Computed values

| compound | space group | system | theory | remark | result | experiment |
|---|---|---|---|---|---|---|
| Hg3SSe2 | P-3m1 | - | PET-MAD-S 1.6 (machine-learned potential) | without LO-TO splitting | highest-frequency Γ mode without LO–TO splitting 189 cm-1 | - |
| TaWS4 | P-6m2 | - | LAK | - | near-Fermi-level density of states (DOS, window half-width ≈ 0.2 eV) 0.364 states/eV per atom | - |
| Ca2TiSnO6 | Pmm2 | - | WC | - | calculated band gap E_g 2.3 eV | - |
| ordered Hf0.5Zr0.5Se2 | R-3m | at 6 GPa | revTPSS | - | near-Fermi-level density of states (DOS, window half-width ≈ 0.2 eV) 0.334 states/eV per atom | - |
| NbTa2N3 | Cm | -1% biaxial strain in the (001) plane | DFT (PBEsol) | - | distance from Ta to its farthest first-shell neighbor 2.227 Å; strain perpendicular to the (001) plane 0.591 % | - |
| NaRbH2O2 | Pm | +3% biaxial strain in the (001) plane | r2SCAN meta-GGA | - | mean atomic volume 17 Å^3/atom | - |
| palladium monosilicide (PdSi) | Pnma | on the lattice of NiSi | DFT-LDA | - | near-Fermi-level density of states (DOS, window half-width ≈ 0.4 eV) 0.196 states/eV per atom | - |
| zinc-blende CdSe | F-43m | -1.5% uniaxial strain along [001] | B3LYP | - | calculated band gap E_g 1.5 eV | unstrained CdSe (zincblende, F-43m): band gap = 1.7 eV (300 K) |
| TiGeO4 | F-43m | - | r2SCAN meta-GGA | without LO-TO splitting | highest-frequency Γ mode without LO–TO splitting 1042 cm-1 | - |
| BaSrHf2O6 | P4/mmm | +1% uniaxial strain along [110] | HSE06@PBE | doubtful: the cells may differ in a second way, such as a distortion that only some of them made, so their differences needn't come from the stated change | calculated band gap E_g 5.4 eV | - |
| Al3In2SbAs4 | Cm | - | r2SCAN meta-GGA | - | mean atomic volume 26 Å^3/atom | - |
| IrPtNiAl3 | P4mm | - | DFT (PBEsol) | - | enthalpy of formation -0.9 eV per atom | - |
| SnPb3Te4 | Cmmm | - | PET-OMat-S (machine-learned potential) | - | K_0 37 GPa | - |
| AlB4N5 | R3m | - | PET-MAD-S 1.6 (machine-learned potential) | - | enthalpy of formation -1.2 eV per atom | - |
| SnAu3 | P-6m2 | - | DFT (PBEsol) | - | calculated band gap E_g 0.0 eV | - |
| lead iodide (PbI2) | - | two-dimensional crystal | r2SCAN meta-GGA | - | mean in-plane stiffness (2D Young's modulus) 14.63 N/m | - |